Computed values

formula; space group; case; theory; remark; on-site IFC of Rh (softest axis) [eV/Å²]; middle eigenvalue of the on-site force-constant matrix of Rh [eV/Å²]; largest eigenvalue of the on-site force-constant matrix of Rh [eV/Å²]
4H-SiC; P63mc; Rh on C's site, 4H polytype, quasi-cubic (k) C site, charge -1, Rh relaxed off the site; HSE06; from a small supercell, whose images affect the defect strongly; 19.6; 20.2; 28.5